First-principles data

crystal, system, functional, remark, reaction threshold energy from thermochemistry at 0 K [eV]
the gas-phase dissociative electron attachment e⁻ + c-C4H2F4 → C4H2F3⁻ (SMILES F[C]1C=CC1(F)F) + F, "parent molecule: 3,3,4,4-tetrafluorocyclobutene", PBE0-D3(BJ)//ωB97X-D3(BJ), not checked against measurements, 3.73
the gas-phase dissociative electron attachment e⁻ + MoO(NH2) → MoO⁻ + NH2, -, B2GP-PLYP-D3(BJ)//ωB97X-D3(BJ), not checked against measurements; a ground state's spin is unsure, 3.02
gas-phase dissociative electron attachment e⁻ + WO2(OMe) → WO2⁻ + OCH3, -, B2GP-PLYP-D3(BJ)//ωB97X-D3(BJ), not checked against measurements; spin-contaminated, 3.02
gas-phase ion-pair formation e⁻ + AlCl2(dmp) → AlCl2⁻ + dmp⁺ (rearranged) + e⁻, dmp: 3-dimethylaminopropyl, ωB97M-V//ωB97X-D3(BJ), not checked against measurements, 7.37
"gas-phase ion-pair formation e⁻ + 1,3-C4F6 → CF2CFCFCF⁺ (rearranged) + F⁻ + e⁻", "parent molecule: hexafluoro-1,3-butadiene", B2GP-PLYP-D3(BJ)//ωB97X-D3(BJ), not checked against measurements, 9.16
gas-phase dissociative electron attachment e⁻ + HNEtMe → CH2NHMe + CH3⁻, parent molecule: ethylmethylamine, PBE0-D3(BJ)//ωB97X-D3(BJ), not checked against measurements, 3.41
gas-phase dissociative ionization e⁻ + BH2Me → BH2⁺ + CH3 + 2 e⁻, -, PBE0-D3(BJ)//ωB97X-D3(BJ), not checked against measurements, 12.85
formation of the H2O⁺/InCl2⁻ ion pair in electron collisions with free InCl2(OH2) molecules, -, r²SCAN-D4//ωB97X-D3(BJ), not checked against measurements, 9.82
ion-pair production of [CH2NH2]⁺ and [CH2NH2]⁻ from H2NCH2CH2NH2 by electron impact in the gas phase, parent molecule: ethylenediamine, ωB97M-V//ωB97X-D3(BJ), not checked against measurements, 9.93
dissociative electron capture by gaseous GaBr2I to give GaBr2⁻ and atomic iodine, -, B2GP-PLYP-D3(BJ)//ωB97X-D3(BJ), not checked against measurements, -0.19
gas-phase dissociative ionization e⁻ + GeH2Ph → GeHPh⁺ + H + 2 e⁻, -, CCSD(T)//ωB97X-D3(BJ), not checked against measurements, 10.39
gas-phase dissociative ionization e⁻ + SiH3(nPr) → SiH3⁺ + nPr + 2 e⁻, -, B2GP-PLYP-D3(BJ)//ωB97X-D3(BJ), not checked against measurements, 11.54